{"compound": "single Mn atom adsorbed at the B step edge (triangular microfacet) of Os(0001)", "method": "transition-state theory on r2SCAN+rVV10", "remark": "this method missed its lab check on barriers", "step-edge diffusion hop rate per path along the lower side of the step at 25 °C [s⁻¹]": 4.6e+07, "step-edge diffusion hop rate per path along the lower side of the step at 100 °C [s⁻¹]": 3.7e+08, "step-edge diffusion hop rate per path along the lower side of the step at 250 °C [s⁻¹]": 3.9e+09, "step-edge diffusion hop rate per path along the lower side of the step at 400 °C [s⁻¹]": 1.4e+10}
{"compound": "α-cristobalite SiO2(101) with 4.9 Si-CH3 per nm²", "system": "C atom (in CHF2; bonded to H and 2 F, and to C of the surface) of reacted CF2 (turned into CHF2 (with H from the slab, on C)), coverage 0.61 per nm²", "method": "r2SCAN on r2SCAN+rVV10 geometries", "remark": "other products may be lower", "atoms-in-molecules (AIM) charge on C in the ground state [e]": 1.13, "q_Bader(C) with the core hole (hole charge included) [e]": 0.17, "screening electrons gained by the adsorbate with the core hole (Bader count, which overstates charge transfer)": 0.65}
{"compound": "threefold-coordinated Si atom with one dangling bond and three O neighbours, near the interface between SiO2 and Si0.5Ge0.5(001) strained to the Si lattice", "system": "3.6 Å into the amorphous SiO2 from interface 2, total charge 0, reaction: Si-H + HCl → Si-Cl + H2", "method": "DFT-r2SCAN", "remark": "one path at one site in one model; the products have a lower arrangement; not checked against measurements", "product-state energy referenced to the isolated neutral passivated defect and gaseous HCl [eV]": -0.57}
{"compound": "hydroxylated rutile SnO2(110), with 4.7 terminal OH and 4.7 bridging OH per nm²", "system": "ordered monolayer of the silanetriol C12H28O3Si (O-H* + R-Si(OH)3 → O-Si(OH)2R* + H2O, R = dodecyl), 3.11 molecules per nm², 2 per cell", "method": "BEEF-vdW on rev-vdW-DF2 geometries", "remark": "not checked against measurements; sensitive to the slab's thickness; the silanes aren't cross-linked", "ΔE_rxn per molecule (vs uncoated surface + gas, negative if favourable) [eV]": -1.02}
{"compound": "tantalum diboride", "space_group": "P6/mmm", "system": "vacancy-assisted Ga migration, Ta-site substitutional–vacancy pair, vacancy also on the Ta site", "method": "RPBE on r2SCAN geometries", "remark": "the same calculation in r2SCAN missed its lab check", "diffusion activation energy at constant vacancy concentration [eV]": 4.14}
{"compound": "bare W(110) surface", "system": "Zr atom (bonded to 4 Cl, and to 4 W of the surface) of intact adsorbed ZrCl4, surface coverage 0.88 nm⁻²", "method": "r2SCAN ΔSCF on r2SCAN+rVV10 geometries", "remark": "its lab check passed, but had no case like this; partly dissociated, with a bond stretched by over 18%; its calibration, in a metal, may not carry over; less sure for a transition metal in a compound", "binding energy of the Zr 3d5/2 photoemission line (zero at the Fermi level, calibrated using one measured line) [eV]": 179.67}
{"compound": "O-adsorbed Pd(111) (θ = 15.3 O/nm², initially adsorbate-free surface)", "system": "removal of one surface atom as PdO(g), in-plane supercell area: 0.79 nm2", "method": "RPBE//r2SCAN+rVV10", "remark": "not checked against measurements; a rebuilt layer, which a real surface needn't reach; an upper bound; its electronic state is in doubt; r2SCAN+rVV10's magnetism here may be an artefact", "removal energy of the most easily removed site found, with surface species providing any ligands [eV]": 3.22}
{"compound": "HfO2", "space_group": "Pca21", "system": "Ta on Hf's site next to interstitial H, charge -3, spin 1/2, about C1 symmetry, nucleus: O with 3 Hf at 2.03 to 2.13 Å, 3.26 Å from the atom with the most spin", "method": "PBEsol on HSE06 geometries", "remark": "the electron may be partly the host's own", "¹⁷O Fermi contact term [MHz]": -9.77, "¹⁷O anisotropic hfi parameter (A∥ − a)/2 [MHz]": -1.95, "oxygen-17 quadrupole coupling constant (QCC) [MHz]": 1.68, "atomic spin population (Voronoi partitioning) [electrons]": 0.022}
{"compound": "bare Mo(110)", "system": "Ti atom (bonded to 4 Br, and to 4 Mo of the surface) of intact adsorbed TiBr4, coverage 0.89 per nm²", "method": "RPBE ΔSCF on r2SCAN+rVV10 geometries", "remark": "its lab check passed, but had no case like this; partly dissociated, with a bond stretched by over 18%; its calibration, in a metal, may not carry over; at best metastable, as a reacted form is lower; less sure for a transition metal in a compound", "binding energy of the Ti 2p3/2 photoemission line (zero at the Fermi level, calibrated using one measured line) [eV]": 453.94}
{"compound": "antipolar Pbca-ZrO2 with 6.25% of the host cations replaced by cerium", "system": "εxx = εyy = +2% referred to the polar phase's (001) plane, this phase's own lowest-energy orientation, one SQS realization, Zr30Ce2O64", "method": "DFT (LDA)", "remark": "not checked against measurements", "theoretical energy gap (counting any defect levels) [eV]": 2.2}
{"compound": "iridium", "space_group": "Fm-3m", "system": "Ag solute atom at the (111) surface, Ag adsorbed at a threefold hcp site on the terrace, one every 8.1 Å along the step direction, unreconstructed (332) vicinal with 12.5 Å wide terraces and close-packed type-B steps (triangular microfacets)", "method": "DFT-PBEsol", "vertical distance above the unrelaxed terrace plane [Å]": 2.13, "shortest silver-iridium distance [Å]": 2.71}
{"compound": "vacuum-separated HfO2 (100) slab containing 6 cation planes and constructed from the non-centrosymmetric orthorhombic structure (space group Pca2_1)", "system": "magnesium substituted for hafnium in the second cation layer, 1 Mg and 1 oxygen vacancy per 51 Å² (1×2) cell, bare surfaces, polar axis along c", "method": "one-shot HSE06 on r2SCAN+rVV10 orbitals and geometries", "remark": "not checked against measurements; the k-mesh can miss a band edge", "IE (dopant-side face) [eV]": 8.67, "IE (face away from the dopants) [eV]": 8.45, "E_vac − E_CBM at the surface near the dopants [eV]": 3.10, "EA (far face) [eV]": 2.88, "theoretical energy gap (counting any surface states) [eV]": 5.6}
{"compound": "cubic indium phosphide", "space_group": "F-43m", "system": "V_In–Si_In, charge -1, spin 1/2, about C1 symmetry, nucleus: P with 3 In at 2.51 to 2.53 Å, 3.95 Å from the atom with the most spin", "method": "DFT-HSE06", "atomic spin population (Voronoi partitioning) [electrons]": 0.026, "net s-electron spin within the atom's projector augmented-wave sphere [electrons]": 0.003, "p-projected spin magnetization within the atom's PAW sphere [electrons]": 0.013}
{"compound": "lanthanum in place of an copper atom in amorphous Cu50Ta50", "system": "unweighted average over sites", "method": "RPBE on r2SCAN geometries", "remark": "the same calculation in r2SCAN missed its lab check; a learned potential made the glass; some hops differ from the host atom's; only 1 site gave a value; sites were chosen for an easy hop of the host's atom", "activation energy offset from copper self-diffusion by vacancy hopping (migration energy difference minus vacancy binding energy) [eV]": -0.74}
{"compound": "gas-phase ion-pair formation e⁻ + GeMe3(OSiH3) → GeMe3⁺ + SiH3O⁻ + e⁻", "method": "CCSD(T)//ωB97X-D3(BJ)", "remark": "not checked against measurements", "Eth (thermochemical, 0 K) [eV]": 8.02}
{"compound": "amorphous oxide of In and Zn in the atomic ratio 1:2", "system": "In atom (bonded to 5 O; 2.65 Å from the defect) at an O vacancy holding two H (charge +2; as one H on metal and a hydroxyl; the missing O was bonded to 2 In and 2 Zn; nearest metals In at 2.1 Å, Zn at 2.1 Å, Zn at 2.4 Å, In at 2.8 Å and Zn at 3.0 Å)", "method": "DFT-r2SCAN", "remark": "such values missed their lab check, which had only other elements; a learned potential made the glass", "C_Q(¹¹⁵In) [MHz]": -284, "quadrupolar asymmetry": 0.83}
{"compound": "gaseous AlMe3(SMe2)", "system": "name: (dimethyl sulfide)trimethylaluminium", "method": "binary-encounter-Bethe (BEB) theory on G0W0 levels//ωB97X-D3(BJ)", "remark": "not checked against measurements", "total electron-impact ionization cross section at 70 eV [Å²]": 23.8, "total electron-impact ionization cross section at 100 eV [Å²]": 22.6, "total electron-impact ionization cross section at 200 eV [Å²]": 17.3, "total electron-impact ionization cross section at 500 eV [Å²]": 9.85, "total electron-impact ionization cross section at 1000 eV [Å²]": 5.89}
{"compound": "zircon (ZrSiO4)", "system": "H_i, charge 0, spin 1/2, about C1 symmetry, nucleus: O with 1 Si at 1.64 Å and 2 Zr at 2.19 to 2.31 Å, 4.02 Å from the atom with the most spin", "method": "r2SCAN on HSE06 geometries", "remark": "this charge is never the stable one", "oxygen-17 quadrupole coupling constant (QCC) [MHz]": -2.35, "atomic spin population (Voronoi partitioning) [electrons]": 0.002}
{"compound": "amorphous In-Ga-Zn oxide (In:Ga:Zn = 3:1:1)", "system": "O atom (bonded to 1 In and 3 Zn; 3.63 Å from the defect) at interstitial H (charge -1; as a hydroxyl; nearest metals Ga at 2.4 Å, Ga at 2.4 Å, In at 3.0 Å, In at 3.0 Å and Zn at 3.3 Å)", "method": "HSE06 on r2SCAN geometries", "remark": "such values missed their lab check; a learned potential made the glass; metals trap two of the electrons, and in HSE06 such forms are almost never as stable as charge +1; includes a lasting rearrangement of the glass", "nuclear quadrupole coupling constant C_Q of ¹⁷O [MHz]": -1.60}
{"compound": "GaN (space group P63mc) with 1.39% Bi occupancy of the N sites (6.1×10²⁰ Bi atoms per cm³)", "system": "periodic charge-neutral doping, pristine r2SCAN lattice constants, SOC not included", "method": "LAK on r2SCAN geometries", "remark": "not checked against measurements", "doping-induced shift of the lowest sublevel of the split valence band edge [eV]": -0.075, "spectral weight of the lowest VBM-derived level [%]": 82, "shift of the second-lowest VBM sublevel (doped − undoped) [eV]": 1.031, "weight of the second-lowest split VBM level in the spectral function [%]": 10}
{"compound": "Ge(111), with one H on each top Ge atom", "system": "etch step (*Ge)3Ge(NH2) + HF(g) → (*Ge)2GeF(NH2) + *GeH (HF breaking the Ge-Ge back bond), 1.25 nm² cell", "method": "RPBE//r2SCAN+rVV10", "remark": "not checked against measurements", "E_ads before reaction (negative = bound) [eV]": -0.36, "energy of reaction, separated reactants to product [eV]": 0.87}
{"compound": "β-silicon nitride", "system": "Si_N–Mg_Si, charge 0, spin 1/2, on the N site with 3 Si at a mean 1.73 Å, about Cs symmetry, nucleus: Mg with 3 N at 2.12 to 2.18 Å and 1 Si at 2.45 Å, part of the defect, 2.53 Å from the atom with the most spin", "method": "DD-PBE0 on HSE06 geometries", "remark": "the isotropic part lacks core polarization", "²⁵Mg Fermi contact term a_iso [MHz]": 4.06, "anisotropic ²⁵Mg hyperfine coupling constant b (A∥ = a + 2b) [MHz]": -3.41}
{"compound": "formation of [Mn(C2O4)(H2O)4]⁺ from [Mn(H2O)6]³⁺ and C2O4²⁻ in aqueous solution with release of 2 H2O", "system": "ligand, in any protonation state: oxalate", "method": "PBE0-D3(BJ)/SMD//B3LYP-D4 with no outer waters", "remark": "the same calculation in ωB97M-V/SMD missed its lab check; the method's mean absolute error on like measurements is 10.0 log units", "log K for binding at 25 °C": 33.4}
{"compound": "Si–N scission by HF2⁻(aq) at SiF2-NH in cyclo-SiF2NH(SiH2NH)3 (Si3N4 cluster model)", "system": "microsolvated by 3 extra waters, 1 mol/L etchant, associative route, not the most favorable path found", "method": "PBE0-D3(BJ)/SMD//B3LYP-D4", "remark": "this method missed its lab check; ωB97M-V's Si-N barriers are far below those from measured etch rates", "Gibbs free energy barrier at 25 °C (largest rise from the reactants or any preceding minimum) [kJ/mol]": 38.4}
{"compound": "OH-terminated α-Al2O3(1-102) with terminal and bridging OH densities of 4.1 and 4.1 nm⁻², respectively", "system": "surface Al atom (bonded to 5 O, and to O of the adsorbate; 1.6 Å below the adsorbate-free surface's top heavy atom) beside intact adsorbed acetylacetone (enol), surface coverage 0.82 nm⁻²", "method": "r2SCAN ΔSCF on r2SCAN+rVV10 geometries", "remark": "its calibration, in a metal, may not carry over; at best metastable, as a reacted form is lower", "Al 2p3/2 BE (vs. E_vac of the adsorbate-free surface, one-point calibration to experiment) [eV]": 79.07}
{"compound": "α-AlF3(01-12) at its fivefold site", "system": "ligand transfer F* + SiCl4 → Cl* + SiFCl3, which hands Cl to a top Al atom (originally bonded to 5 F), 1.92 nm² cell", "method": "RPBE//r2SCAN+rVV10", "remark": "not checked against measurements; the ligand ends on another atom", "reaction energy from the most strongly bound state found to the separated products [eV]": 0.08}
{"compound": "polar orthorhombic (Pca21) HfO2 with Sc on 12.5% of the cation sites and compensating vacancies on 3.12% of the O sites", "system": "εxx = εyy = +2% referred to the polar phase's (111) plane, this phase's own lowest-energy orientation, one SQS realization, Hf28Sc4O62", "method": "r2SCAN+rVV10", "remark": "not checked against measurements", "shortest pseudocubic lattice parameter [Å]": 5.061, "intermediate pseudocubic lattice parameter [Å]": 5.095, "longest pseudocubic lattice parameter [Å]": 5.244}
{"compound": "gas-phase abstraction Cu(CH3NC(CH3)NCH3) + CH3 → Cu(CH3NC(CH2)NCH3) + CH4", "system": "Me-amd: N,N'-dimethylacetamidinate", "method": "ωB97X-D3(BJ)", "entropy change from separated reactants to the transition state on the doublet potential energy surface at 298 K and 1 bar [J/(mol K)]": -133.8, "ZPVE term in the enthalpy barrier for the doublet channel with respect to infinitely separated reactants [kJ/mol]": -2.4}
{"compound": "Zn on W's site in amorphous Ta40W35Si25", "system": "mean over sites", "method": "PBEsol on r2SCAN geometries", "remark": "not checked against measurements; a learned potential made the glass; only 2 sites gave a value", "substitution energy relative to bulk Zn and bulk W [eV]": 0.30}
{"compound": "Nb2N", "space_group": "P-31m", "system": "Os migration by the vacancy mechanism, on Nb's site, paired with a vacancy of Nb", "method": "PBEsol on r2SCAN geometries", "remark": "not checked against measurements; activation energies built on it missed their lab check", "activation energy for migration within the (001) plane [eV]": 3.25, "Em (3D), upper bound [eV]": 3.96, "highest saddle-point energy for solute jumps, relative to the most stable solute–vacancy pair [eV]": 2.74}
{"compound": "the aqueous oxidation of the Si-Si bond of Si(OH)-Si at a corner of a ten-atom cage cut from silicon and capped with H, as on a (111) face (a cluster model of silicon) by H2O2 with HCl", "system": "3 further explicit waters, etchant at 1 mol/L, its parts already together, multistep oxidation", "method": "ωB97M-V/SMD//B3LYP-D4", "remark": "this method missed its lab check; the change with temperature is unreliable", "Gibbs free energy barrier at 80 °C (largest rise from the reactants or any preceding minimum) [kJ/mol]": 124.4, "log10 of the per-bond transition state theory rate in s⁻¹ at 80 °C with 1 M preformed etchant complex": -5.5}
{"compound": "Si:N (Fd-3m, [N] = 2.3×10²⁰ cm⁻³, 0.463% of Si sites)", "system": "periodic impurity array (q = 0), undoped r2SCAN latt. params., site sym. 3m, w/o SOC", "method": "DFT-r2SCAN", "remark": "not checked against measurements; another form is close in energy, and other methods may prefer it", "VBM shift upon doping, with host-core alignment [eV]": -0.005, "Bloch character retained by the valence band edge [%]": 93, "VBM weight on N [%]": 0.6, "Ev(minority spin) − Ev(majority spin) [eV]": -0.011, "CBM energy of the doped crystal relative to the pristine CBM, after alignment at the host cores [eV]": 0.001, "unfolded spectral weight of the conduction band minimum [%]": 83}